Relaxed structures from a DFT study of these cases:
- an N vacancy with added F near the interface of Si3N4 on the polar faces of GaN
- an N vacancy near the interface of Si3N4 on the polar faces of GaN

They can include metastable forms and reference structures, such as a clean host or a free molecule. Learned potentials proposed many of the starting structures, and made any amorphous part.

A periodic cell (FGa75H21N145Si50), relaxed in r2SCAN:
292
Lattice="11.4786 0 0 -0.4415 11.4701 0 -0.2932 -0.2245 23.9293" pbc="T T T"
H 7.228 10.286 0.036
N 10.163 1.255 0.45
N 0.031 6.647 0.552
N 9.18 4.423 0.695
N 1.685 0.448 0.832
N 6.992 1.98 0.801
N 3.836 2.736 0.849
N 0.762 3.589 0.837
N 6.132 4.999 0.779
N 2.167 8.871 0.825
N 10.539 9.648 0.779
N 4.294 11.117 0.795
N 3.057 5.792 0.864
N 8.301 7.366 0.938
N 5.263 8.095 0.896
N 7.414 10.414 1.02
Ga 8.738 2.513 1.252
Ga 10.133 7.853 1.347
Ga 9.232 10.984 1.307
Ga 6.526 0.286 1.447
Ga 0.406 1.696 1.352
Ga 5.69 3.185 1.409
Ga 10.948 4.89 1.422
Ga 4.749 6.276 1.418
Ga 1.784 7.044 1.362
Ga 0.842 10.197 1.377
Ga 3.366 0.922 1.456
Ga 2.58 4.104 1.468
Ga 7.845 5.572 1.472
Ga 3.914 9.355 1.486
Ga 6.997 8.623 1.565
N 0.359 1.74 3.33
N 8.798 2.502 3.268
N 10.968 4.831 3.342
N 1.694 7.091 3.349
N 10.106 7.845 3.309
N 9.221 10.934 3.288
N 6.531 0.194 3.398
N 3.471 0.948 3.405
N 5.652 3.259 3.37
N 2.57 4.004 3.408
N 7.875 5.546 3.389
N 4.813 6.316 3.387
N 3.907 9.364 3.406
N 0.817 10.123 3.353
N 7.001 8.608 3.467
Ga 7.012 1.991 3.949
Ga 1.681 0.447 3.985
Ga 10.096 1.23 3.979
Ga 3.897 2.732 4.024
Ga 0.805 3.505 3.993
Ga 9.213 4.261 3.979
Ga 6.1 5.027 4.018
Ga 3.021 5.806 3.982
Ga -0.049 6.601 4.01
Ga 8.353 7.331 4.016
Ga 2.122 8.86 4.018
Ga 10.534 9.644 3.966
Ga 7.457 10.425 3.997
Ga 4.341 11.155 4.05
Ga 5.225 8.083 4.053
N 10.101 1.198 5.94
N 7.006 1.965 5.917
N 0.816 3.489 5.947
N 9.22 4.252 5.932
N 3.019 5.788 5.946
N 10.535 9.627 5.924
N 7.456 10.396 5.946
N 1.69 0.437 5.958
N 3.897 2.723 5.974
N 6.113 5.015 5.961
N -0.058 6.566 5.955
N 8.347 7.324 5.958
N 5.222 8.081 5.986
N 2.132 8.857 5.969
N 4.34 11.141 5.993
Ga 6.558 0.185 6.585
Ga 3.447 0.944 6.622
Ga 0.382 1.71 6.616
Ga 8.766 2.457 6.561
Ga 5.67 3.217 6.571
Ga 2.579 4.006 6.6
Ga 10.992 4.77 6.571
Ga 7.887 5.529 6.552
Ga 4.778 6.286 6.587
Ga 1.716 7.069 6.596
Ga 10.113 7.859 6.588
Ga 7.001 8.608 6.559
Ga 3.893 9.356 6.615
Ga 0.811 10.131 6.618
Ga 9.22 10.886 6.596
N 6.544 0.155 8.54
N 8.764 2.433 8.507
N 5.659 3.191 8.518
N 11.016 4.76 8.52
N 7.886 5.519 8.5
N 4.78 6.263 8.534
N 1.722 7.059 8.543
N 10.125 7.869 8.537
N 6.993 8.592 8.499
N 9.219 10.858 8.549
N 3.449 0.93 8.58
N 0.394 1.694 8.587
N 2.584 3.993 8.563
N 3.894 9.327 8.558
N 0.822 10.115 8.589
Ga 9.239 4.225 9.056
Ga 6.101 4.971 9.1
Ga -0.047 6.565 9.135
Ga 8.344 7.335 9.067
Ga 5.237 8.05 9.134
Ga 10.096 1.165 9.187
Ga 6.991 1.936 9.156
Ga 3.894 2.712 9.216
Ga 0.842 3.474 9.236
Ga 3.016 5.773 9.213
Ga 2.136 8.829 9.231
Ga 7.444 10.364 9.173
Ga 4.326 11.109 9.19
Ga 1.708 0.407 9.283
Ga 10.553 9.645 9.284
N 9.252 4.222 10.974
N 8.355 7.326 10.99
N 10.079 1.136 11.113
N 6.98 1.909 11.112
N 6.119 4.923 11.053
N -0.055 6.584 11.068
N 5.254 7.997 11.076
N 7.419 10.337 11.119
N 4.289 11.05 11.134
N 3.886 2.714 11.175
N 0.837 3.481 11.239
N 3.02 5.774 11.171
N 2.153 8.79 11.195
N 1.716 0.383 11.258
N 10.57 9.676 11.306
Ga 7.908 5.504 11.407
Ga 10.974 4.809 11.629
Ga 6.496 0.109 11.729
Ga 8.777 2.431 11.654
Ga 5.662 3.154 11.745
Ga 4.824 6.211 11.717
Ga 10.095 7.857 11.702
Ga 7.007 8.548 11.676
Ga 3.943 9.237 11.75
Ga 1.675 7.016 11.844
Ga 3.481 0.914 11.88
Ga 0.337 1.653 11.858
Ga 2.604 4.013 11.932
Ga 9.117 10.899 11.934
Ga 0.933 10.069 12.014
N 8.039 5.553 13.345
H 3.693 1.049 13.446
H 0.231 1.52 13.398
N 8.924 2.838 13.455
N 6.233 0.065 13.579
N 10.752 5.189 13.6
N 5.132 6.034 13.634
N 9.894 7.718 13.619
N 7 8.139 13.568
H 7.071 5.381 13.652
N 2.923 4.313 13.811
N 1.354 7.134 13.772
N 4.082 8.626 13.756
N 8.627 11.022 13.794
N 5.557 3.112 13.877
Si 9.194 4.423 13.99
H -0.051 4.519 14.029
Si 8.338 7.2 13.967
N 1.588 9.806 13.988
H 6.536 3.358 14.053
H 4.279 9.562 14.144
Si -0.265 6.847 14.312
Si 5.52 7.583 14.257
Si 4.526 4.619 14.383
H 9.376 10.712 14.422
H 0.439 2.659 14.497
Si 2.389 8.326 14.513
Si 5.68 1.329 14.619
Si 7.16 11.256 14.602
Si 8.736 2.296 15.087
N 0.525 3.435 15.16
Si 2.14 3.955 15.292
Si 0.937 10.603 15.293
N 7.315 1.435 15.352
N 1.533 0.818 15.524
F 8.229 6.574 15.468
N 9.054 3.987 15.621
N 10.732 10.605 15.769
N 4.698 0.503 15.913
N 3.346 2.791 15.865
N 5.849 7.733 15.946
N 6.711 10.265 15.94
N 10.125 1.819 16.032
N 10.993 6.922 16.038
N 4.672 4.887 16.1
Si 10.598 3.477 16.206
N 2.902 8.056 16.179
Si -0.094 0.781 16.323
Si 3.036 1.214 16.287
N 1.893 5.326 16.405
Si 7.253 8.716 16.504
Si 4.492 7.972 16.924
N 1.391 10.061 16.933
Si 5.35 10.908 16.919
Si 4.503 3.402 17.011
Si 9.665 7.806 16.951
H 6.396 2.127 17.091
Si 3.401 5.472 17.21
Si 0.425 5.861 17.155
Si -0.248 10.225 17.395
N 4.327 9.615 17.543
N 10.995 4.337 17.587
Si 2.601 9.186 17.639
N 5.666 2.42 17.744
N 2.625 1.399 17.939
H 6.757 6.122 17.884
N -0.07 0.348 18.067
N 9.338 6.575 18.105
N 4.088 6.748 18.114
N 10.394 8.981 18.061
N 6.879 0.189 18.207
N 3.453 4.072 18.209
N 7.09 8.848 18.219
H 2.113 0.645 18.371
N 0.589 6.812 18.606
H 8.745 2.176 18.696
Si 7.899 6.053 18.804
Si 2.656 2.784 18.947
Si 7.387 10.433 18.942
Si 10.028 3.963 19.044
N 9.665 2.267 19.121
Si 5.913 1.324 19.168
N 8.329 4.481 19.329
Si 10.388 0.746 19.438
Si 10.531 6.61 19.371
N 2.129 8.896 19.366
N 8.991 10.747 19.556
Si 10.125 9.373 19.732
Si 4.276 6.33 19.842
Si 6.509 8.184 19.765
N 4.976 -0.013 19.968
N 1.267 3.073 19.957
Si 1.596 7.315 19.959
N 3.787 2.365 20.148
N 10.898 5.053 20.066
N 5.419 4.952 20.187
N 2.559 5.91 20.272
N 7.488 6.903 20.286
N 4.895 7.978 20.299
N 6.388 2.526 20.381
Si 7.102 4.094 20.445
N 9.892 7.838 20.377
N 6.639 9.816 20.363
N 2.148 0.365 20.517
Si 1.094 4.704 20.6
Si 1.731 10.109 20.617
N -0.009 9.933 20.696
Si 3.776 0.798 20.808
Si 4.885 3.42 20.773
Si 4.783 9.789 20.832
Si 1.133 1.645 21.06
N 10.996 0.985 21.156
H -0.349 10.763 21.198
Si 8.681 7.416 21.505
N 0.708 7.407 21.589
H 0.181 8.281 21.566
N 3.141 9.919 21.706
Si 7.256 10.146 21.958
N 8.359 0.336 22.171
N 7.361 4.34 22.186
N 0.759 4.864 22.314
N 4.515 3.68 22.434
N 9.537 6.063 22.386
N 8.19 8.789 22.362
N 5.526 10.196 22.438
H 7.566 0.874 22.543
N 4.079 0.983 22.486
Si 9.805 1.298 22.51
N 1.681 2.347 22.541
N 10.118 3.071 22.531
H 5.498 6.158 22.593
Si -0.171 6.272 22.655
Si 8.965 4.429 22.848
Si 0.379 3.389 23.044
Si 5.788 4.757 22.96
Si 4.045 10.871 22.977
Si 3.426 2.446 23.057
H 1.932 8.64 23.732
H 10.171 9.404 23.687
H 5.011 7.92 23.806
H 7.949 7.288 23.857

A periodic cell (FGa75H21N145Si50), relaxed in r2SCAN:
292
Lattice="11.4786 0 0 -0.4415 11.4701 0 -0.2932 -0.2245 23.9293" pbc="T T T"
H 7.263 10.297 0.004
N 10.17 1.23 0.444
N 0.046 6.623 0.552
N 9.194 4.403 0.685
N 1.694 0.429 0.831
N 7.005 1.965 0.795
N 3.859 2.713 0.828
N 0.777 3.558 0.839
N 6.15 4.982 0.759
N 2.173 8.854 0.829
N 10.546 9.631 0.782
N 4.329 11.083 0.763
N 3.066 5.772 0.865
N 8.312 7.354 0.925
N 5.271 8.075 0.887
N 7.427 10.401 0.996
Ga 8.747 2.498 1.252
Ga 10.142 7.837 1.349
Ga 9.238 10.968 1.314
Ga 6.545 0.272 1.444
Ga 3.386 0.897 1.435
Ga 0.412 1.673 1.362
Ga 5.705 3.172 1.404
Ga 10.961 4.866 1.421
Ga 4.761 6.257 1.41
Ga 1.794 7.025 1.371
Ga 0.846 10.18 1.383
Ga 2.596 4.079 1.462
Ga 7.857 5.559 1.463
Ga 3.923 9.337 1.482
Ga 7.004 8.615 1.552
N 0.349 1.737 3.337
N 8.792 2.503 3.271
N 10.962 4.828 3.34
N 10.099 7.844 3.311
N 9.213 10.935 3.295
N 6.528 0.194 3.396
N 3.468 0.945 3.391
N 5.649 3.258 3.365
N 2.563 3.998 3.405
N 7.87 5.547 3.382
N 4.808 6.314 3.382
N 1.684 7.086 3.353
N 3.9 9.362 3.403
N 0.806 10.121 3.357
N 6.994 8.611 3.457
Ga 1.675 0.447 3.985
Ga 10.084 1.233 3.993
Ga 7.006 1.994 3.957
Ga 3.893 2.73 4.022
Ga 0.795 3.506 4
Ga 9.204 4.265 3.986
Ga 6.094 5.027 4.019
Ga 3.014 5.803 3.982
Ga -0.062 6.598 4.019
Ga 8.342 7.334 4.017
Ga 2.111 8.86 4.019
Ga 10.522 9.644 3.975
Ga 7.448 10.425 4.006
Ga 4.336 11.156 4.048
Ga 5.219 8.082 4.052
N 6.986 1.984 5.928
N 9.193 4.272 5.937
N 2.991 5.803 5.947
N 10.504 9.644 5.936
N 1.663 0.454 5.959
N 10.07 1.22 5.958
N 3.877 2.74 5.973
N 0.783 3.509 5.956
N 6.091 5.029 5.96
N -0.094 6.58 5.965
N 8.319 7.341 5.958
N 5.2 8.094 5.987
N 2.1 8.873 5.968
N 7.432 10.411 5.959
N 4.319 11.158 5.991
Ga 6.535 0.206 6.595
Ga 3.42 0.963 6.619
Ga 0.355 1.73 6.628
Ga 8.74 2.49 6.588
Ga 5.648 3.239 6.588
Ga 2.55 4.02 6.6
Ga 10.954 4.789 6.602
Ga 7.859 5.549 6.565
Ga 4.754 6.295 6.593
Ga 1.68 7.084 6.6
Ga 10.076 7.876 6.607
Ga 6.978 8.621 6.576
Ga 3.864 9.37 6.604
Ga 0.779 10.149 6.625
Ga 9.194 10.907 6.615
N 8.724 2.495 8.54
N 5.627 3.229 8.537
N 7.841 5.56 8.502
N 4.738 6.281 8.538
N 1.663 7.089 8.544
N 6.954 8.621 8.52
N 3.841 9.358 8.541
N 6.509 0.191 8.556
N 3.404 0.964 8.574
N 0.35 1.729 8.603
N 2.534 4.015 8.559
N 10.951 4.795 8.558
N 10.064 7.904 8.556
N 0.767 10.148 8.599
N 9.182 10.905 8.577
Ga 9.164 4.297 9.141
Ga 6.083 5.012 9.145
Ga 8.294 7.348 9.128
Ga 5.18 8.078 9.12
Ga 10.048 1.225 9.203
Ga 6.957 1.977 9.185
Ga 3.856 2.747 9.214
Ga 2.959 5.798 9.198
Ga -0.109 6.607 9.17
Ga 2.084 8.86 9.226
Ga 7.406 10.394 9.181
Ga 4.277 11.139 9.169
Ga 1.665 0.442 9.289
Ga 0.789 3.516 9.253
Ga 10.501 9.667 9.307
N 8.281 7.364 11.043
N 5.161 8.039 11.047
N 10.016 1.24 11.145
N 9.143 4.336 11.068
N 6.077 4.976 11.09
N 2.924 5.802 11.144
N -0.146 6.653 11.098
N 7.387 10.388 11.146
N 4.228 11.089 11.105
N 6.952 1.957 11.152
N 3.844 2.752 11.168
N 2.075 8.838 11.184
N 1.665 0.428 11.272
N 0.769 3.534 11.254
N 10.494 9.721 11.358
Ga 6.433 0.148 11.697
Ga 8.727 2.561 11.716
Ga 10.9 4.876 11.679
Ga 7.797 5.612 11.718
Ga 4.726 6.24 11.674
Ga 6.918 8.579 11.66
Ga 3.863 9.28 11.736
Ga 5.619 3.207 11.765
Ga 1.601 7.059 11.834
Ga 9.984 7.894 11.825
Ga 3.443 0.959 11.867
Ga 0.302 1.714 11.864
Ga 2.551 4.048 11.928
Ga 9.081 10.995 11.874
Ga 0.868 10.11 12.028
H 3.724 1.092 13.442
H 0.159 1.531 13.403
N 6.099 -0.015 13.529
N 6.824 8.251 13.515
N 8.919 2.939 13.579
N 10.712 5.231 13.618
N 7.948 5.714 13.64
N 4.912 6.076 13.564
N 3.942 8.675 13.729
N 2.921 4.229 13.8
N 1.287 7.17 13.752
N 9.8 7.802 13.76
N 9.037 -0.031 13.941
N 5.563 3.107 13.85
H -0.081 4.578 14.033
N 1.497 9.848 13.991
H 6.535 3.369 14.058
Si 9.076 4.571 14.101
Si 5.352 7.593 14.147
H 4.179 9.602 14.117
Si 8.15 7.364 14.234
Si 4.533 4.615 14.341
Si -0.326 6.868 14.312
H 0.403 2.704 14.448
Si 2.288 8.359 14.51
H 9.324 10.937 14.487
Si 5.599 1.301 14.572
Si 6.954 11.134 14.596
Si 8.831 1.687 14.727
N 0.522 3.433 15.158
N 7.253 1.327 15.28
Si 2.171 3.868 15.276
Si 0.916 10.687 15.291
N 1.523 0.901 15.493
N 9.179 4.375 15.777
N 5.569 7.611 15.845
N 10.736 10.701 15.826
N 4.673 0.419 15.898
N 10.076 1.859 15.938
N 3.396 2.723 15.856
N 6.608 10.083 15.866
N 4.742 4.808 16.068
N -0.309 6.831 16.076
Si 10.583 3.49 16.179
N 2.733 8.082 16.208
Si -0.081 0.882 16.326
Si 3.046 1.16 16.292
H 9.08 5.204 16.349
Si 7.054 8.417 16.253
F 9.26 8.744 16.294
N 1.989 5.221 16.411
Si 4.331 7.92 16.895
N 1.456 10.241 16.944
Si 5.323 10.803 16.889
H 6.46 2.018 17.009
Si 4.584 3.318 16.971
Si 10.198 7.763 17.143
Si 3.496 5.367 17.193
Si 0.553 5.715 17.183
Si -0.177 10.355 17.442
N 11.074 4.218 17.622
Si 2.551 9.22 17.64
N 4.291 9.55 17.555
N 5.755 2.33 17.685
H 6.897 6.065 17.782
N 2.672 1.362 17.945
N 7.146 8.69 18.047
N 6.924 0.072 18.125
N -0.056 0.459 18.083
N 9.474 6.575 18.108
N 4.072 6.685 18.093
N 3.566 3.993 18.202
N 10.761 8.997 18.205
H 2.221 0.597 18.418
N 0.659 6.697 18.625
H 8.712 2.164 18.743
Si 7.999 6.056 18.759
Si 7.462 10.297 18.798
Si 2.722 2.741 18.942
Si 6.002 1.25 19.109
Si 10.08 3.891 19.066
N 9.629 2.224 19.173
N 8.4 4.481 19.294
Si 10.621 6.511 19.443
N 2.114 8.869 19.371
Si 10.386 0.72 19.461
N 9.061 10.658 19.496
Si 6.54 8.111 19.651
Si 4.314 6.272 19.814
Si 10.25 9.344 19.811
N 5.039 -0.054 19.929
N 1.333 3.033 19.956
Si 1.66 7.264 19.967
N 10.953 4.961 20.103
N 3.833 2.319 20.152
N 5.473 4.909 20.155
N 7.547 6.874 20.227
N 4.939 7.922 20.241
N 6.457 2.49 20.318
N 2.617 5.853 20.292
N 6.707 9.734 20.25
Si 7.153 4.077 20.399
N 9.963 7.785 20.378
N 2.198 0.318 20.503
Si 1.166 4.647 20.628
Si 4.952 3.366 20.744
Si 1.775 10.069 20.653
Si 3.836 0.751 20.783
Si 4.842 9.736 20.77
N 0.045 9.89 20.863
Si 1.178 1.601 21.047
N 11.03 0.953 21.151
H -0.284 10.719 21.365
Si 8.723 7.376 21.479
N 0.762 7.34 21.586
H 0.262 8.232 21.589
N 3.21 9.872 21.682
Si 7.311 10.098 21.869
N 8.406 0.291 22.112
N 7.398 4.31 22.152
N 0.805 4.819 22.334
N 8.242 8.758 22.316
H 7.594 0.825 22.445
N 4.57 3.633 22.406
N 9.573 6.024 22.371
N 5.596 10.16 22.36
N 4.132 0.938 22.463
Si 9.832 1.267 22.506
N 1.715 2.3 22.534
N 10.147 3.036 22.529
H 5.533 6.125 22.56
Si -0.133 6.226 22.664
Si 8.993 4.395 22.838
Si 5.825 4.725 22.937
Si 4.115 10.827 22.943
Si 3.471 2.406 23.032
Si 0.41 3.341 23.047
H 1.934 8.621 23.737
H 10.178 9.389 23.69
H 7.965 7.275 23.843
H 5.015 7.898 23.796

A periodic cell (FGa75H21N145Si50), relaxed in r2SCAN:
292
Lattice="11.4786 0 0 -0.4415 11.4701 0 -0.2932 -0.2245 23.9293" pbc="T T T"
H 7.259 10.31 0.023
N 10.159 1.236 0.443
N 0.027 6.637 0.549
N 9.184 4.412 0.69
N 6.993 1.973 0.804
N 3.836 2.718 0.848
N 0.759 3.574 0.841
N 6.131 4.988 0.774
N 2.168 8.863 0.838
N 10.54 9.642 0.79
N 4.302 11.096 0.783
N 1.687 0.438 0.851
N 3.057 5.784 0.872
N 8.306 7.363 0.93
N 5.266 8.085 0.901
N 7.421 10.41 1.014
Ga 8.74 2.505 1.253
Ga 9.235 10.98 1.323
Ga 6.53 0.278 1.449
Ga 0.403 1.685 1.361
Ga 5.691 3.178 1.415
Ga 10.95 4.883 1.425
Ga 4.752 6.269 1.423
Ga 1.782 7.036 1.37
Ga 10.135 7.847 1.356
Ga 0.843 10.188 1.396
Ga 3.374 0.906 1.463
Ga 2.582 4.093 1.471
Ga 7.847 5.568 1.466
Ga 3.919 9.345 1.499
Ga 7.001 8.622 1.563
N 0.362 1.749 3.342
N 8.803 2.512 3.275
N 10.973 4.841 3.346
N 10.112 7.855 3.319
N 9.227 10.944 3.304
N 6.54 0.202 3.405
N 3.481 0.954 3.414
N 5.66 3.268 3.377
N 2.576 4.011 3.414
N 7.881 5.558 3.387
N 4.821 6.325 3.393
N 1.698 7.098 3.359
N 3.916 9.371 3.419
N 0.821 10.129 3.37
N 7.009 8.62 3.468
Ga 1.688 0.457 3.995
Ga 10.098 1.243 3.998
Ga 7.019 2.002 3.964
Ga 3.907 2.742 4.034
Ga 0.809 3.517 4.004
Ga 9.217 4.275 3.989
Ga 6.109 5.038 4.028
Ga 3.031 5.816 3.991
Ga -0.045 6.611 4.025
Ga 8.358 7.343 4.026
Ga 2.129 8.869 4.032
Ga 10.537 9.654 3.986
Ga 7.463 10.434 4.014
Ga 5.237 8.092 4.066
Ga 4.352 11.164 4.065
N 7.018 1.994 5.938
N 9.226 4.284 5.942
N 10.54 9.654 5.948
N 1.699 0.463 5.969
N 10.104 1.228 5.963
N 3.913 2.751 5.984
N 0.821 3.518 5.96
N 6.127 5.043 5.971
N 3.035 5.815 5.958
N -0.054 6.593 5.972
N 8.355 7.354 5.968
N 5.242 8.105 6.001
N 2.144 8.884 5.983
N 7.466 10.421 5.968
N 4.356 11.166 6.01
Ga 6.574 0.215 6.61
Ga 3.458 0.973 6.627
Ga 0.392 1.738 6.629
Ga 8.776 2.499 6.59
Ga 5.685 3.253 6.596
Ga 2.59 4.033 6.606
Ga 10.993 4.798 6.598
Ga 7.897 5.563 6.575
Ga 4.798 6.312 6.613
Ga 1.724 7.094 6.606
Ga 10.115 7.886 6.616
Ga 7.018 8.633 6.593
Ga 3.91 9.377 6.627
Ga 0.82 10.158 6.633
Ga 9.227 10.916 6.624
N 8.778 2.503 8.541
N 5.683 3.25 8.547
N 7.899 5.578 8.515
N 1.735 7.097 8.549
N 7.019 8.635 8.539
N 6.567 0.2 8.575
N 3.461 0.976 8.582
N 0.406 1.734 8.602
N 2.596 4.031 8.564
N 11.013 4.801 8.551
N 4.809 6.307 8.562
N 10.125 7.913 8.568
N 3.918 9.361 8.568
N 0.833 10.153 8.608
N 9.229 10.91 8.589
Ga 9.225 4.307 9.128
Ga 8.355 7.365 9.149
Ga 10.104 1.231 9.201
Ga 7.01 1.992 9.187
Ga 3.915 2.76 9.22
Ga 0.854 3.521 9.243
Ga 6.145 5.029 9.166
Ga 3.036 5.811 9.209
Ga -0.036 6.612 9.155
Ga 5.265 8.095 9.175
Ga 2.158 8.867 9.236
Ga 7.459 10.401 9.217
Ga 4.333 11.151 9.184
Ga 1.724 0.45 9.291
Ga 10.563 9.684 9.309
N 9.225 4.341 11.05
N 10.086 1.24 11.141
N 6.161 5.002 11.117
N -0.037 6.648 11.077
N 8.375 7.383 11.069
N 5.3 8.065 11.122
N 4.29 11.108 11.118
N 7.012 1.983 11.151
N 3.916 2.77 11.175
N 0.855 3.531 11.238
N 3.039 5.815 11.154
N 2.183 8.841 11.192
N 7.44 10.399 11.197
N 1.737 0.434 11.272
N 10.573 9.745 11.355
Ga 10.988 4.869 11.646
Ga 6.485 0.187 11.712
Ga 8.797 2.563 11.691
Ga 7.899 5.618 11.715
Ga 4.826 6.271 11.731
Ga 5.686 3.237 11.776
Ga 1.706 7.06 11.821
Ga 10.113 7.902 11.784
Ga 7.056 8.588 11.788
Ga 3.97 9.299 11.775
Ga 3.505 0.98 11.871
Ga 0.371 1.717 11.859
Ga 2.626 4.065 11.928
Ga 9.14 11.011 11.894
Ga 0.963 10.11 12.023
H 0.233 1.525 13.395
N 6.059 0.1 13.53
H 3.747 1.184 13.457
N 8.996 2.918 13.536
N 10.84 5.171 13.577
N 8.112 5.705 13.627
N 5.048 6.123 13.63
N 1.454 7.127 13.743
N 10.036 7.783 13.693
N 7.092 8.24 13.71
N 2.96 4.308 13.803
N 4.131 8.692 13.77
N 5.573 3.181 13.866
N 8.968 0.004 13.972
H 0.025 4.496 13.989
N 1.635 9.819 13.954
H 6.544 3.42 14.1
Si 9.202 4.524 14.07
Si 5.561 7.609 14.244
H 4.322 9.627 14.165
Si -0.152 6.795 14.274
Si 8.482 7.282 14.265
Si 4.564 4.675 14.37
H 0.483 2.642 14.469
Si 2.443 8.334 14.483
H 9.255 10.955 14.513
Si 5.538 1.401 14.575
Si 6.877 11.265 14.627
Si 8.827 1.724 14.73
N 0.572 3.39 15.163
Si 0.939 10.596 15.24
N 7.225 1.446 15.289
Si 2.182 3.932 15.269
N 1.525 0.808 15.501
N 10.712 10.628 15.618
N 9.226 4.282 15.738
N 6.272 10.268 15.844
N 4.579 0.518 15.915
N 10.106 1.815 15.915
N 3.367 2.779 15.856
N -0.333 6.724 16.005
N 5.801 7.668 15.959
F 8.459 9.36 15.962
N 4.725 4.855 16.103
Si 10.637 3.432 16.185
N 2.87 8.02 16.165
Si -0.101 0.766 16.264
Si 2.983 1.227 16.288
H 9.025 5.062 16.349
N 1.97 5.26 16.406
Si 6.975 8.849 16.424
Si 9.733 7.457 16.745
Si 4.429 7.94 16.934
N 1.291 9.982 16.872
Si 5.135 10.933 16.937
Si 4.538 3.364 16.999
H 6.415 2.08 17.079
Si 3.459 5.415 17.212
Si 0.518 5.725 17.169
Si -0.379 10.127 17.236
N 11.086 4.186 17.625
Si 2.503 9.131 17.606
N 4.218 9.588 17.573
N 5.689 2.378 17.737
H 6.781 6.004 17.819
N 2.544 1.39 17.931
N 10.277 8.834 17.854
N -0.153 0.253 17.971
N 9.363 6.38 18.031
N 4.086 6.707 18.119
N 7.082 8.805 18.124
N 6.829 0.135 18.169
N 3.496 4.023 18.216
H 1.967 0.658 18.32
H 8.775 2.109 18.59
N 0.603 6.726 18.592
Si 7.9 5.957 18.77
Si 2.657 2.754 18.95
Si 7.357 10.389 18.883
N 9.653 2.179 19.101
Si 10.059 3.867 19.057
Si 5.91 1.286 19.165
N 8.344 4.405 19.344
Si 10.539 6.499 19.323
N 2.098 8.829 19.336
Si 10.372 0.654 19.395
N 8.975 10.653 19.47
Si 10.096 9.259 19.553
Si 6.492 8.135 19.696
Si 4.273 6.279 19.845
N 4.966 -0.055 19.954
N 1.282 3.035 19.977
Si 1.585 7.262 19.954
N 3.796 2.307 20.132
N 10.905 4.978 20.073
N 5.422 4.902 20.187
N 7.487 6.864 20.206
N 2.558 5.866 20.287
N 9.881 7.752 20.273
N 4.893 7.93 20.278
N 6.628 9.759 20.308
N 6.388 2.472 20.391
N 2.127 0.317 20.51
Si 7.107 4.032 20.452
N -0.046 9.874 20.523
Si 1.102 4.659 20.618
Si 1.7 10.06 20.564
Si 3.76 0.741 20.8
Si 4.883 3.368 20.771
Si 4.768 9.738 20.802
N 10.979 0.926 21.127
Si 1.117 1.596 21.059
H -0.428 10.665 21.057
Si 8.685 7.367 21.444
H 0.128 8.232 21.505
N 0.682 7.377 21.568
N 3.125 9.88 21.669
Si 7.251 10.087 21.91
N 8.359 0.278 22.142
N 7.356 4.306 22.186
N 0.757 4.835 22.327
N 8.194 8.735 22.302
N 4.508 3.639 22.429
N 9.535 6.032 22.36
N 5.521 10.147 22.402
H 7.556 0.82 22.484
N 4.065 0.939 22.478
Si 9.799 1.254 22.491
N 1.664 2.3 22.544
N 10.114 3.033 22.52
H 5.486 6.125 22.576
Si -0.178 6.246 22.653
Si 8.964 4.4 22.841
Si 0.372 3.355 23.048
Si 5.779 4.727 22.954
Si 4.042 10.827 22.959
Si 3.418 2.405 23.056
H 1.93 8.639 23.745
H 10.182 9.403 23.697
H 7.963 7.289 23.847
H 5.011 7.915 23.811
